DFT results

Formula  Space group  Case  Theory  WF [eV]
Ca₄MgRh  C2/c, no. 15  (001) surface plane, top layer Ca, then Ca and MgRh  DFT-r2SCAN  2.8
Cr5B2P  I4/mcm  (001) surface, ending in 2 Cr over CrB2  DFT-r2SCAN  4.2
Fe₂Al₃  I4/mmm, no. 139  (101) surface plane, top layer Fe, then Fe  DFT-r2SCAN  4.3
TiCr₂AlC₂  P6₃/mmc, no. 194  (0001) surface plane, top layer Al, then Cr  DFT-r2SCAN  4.5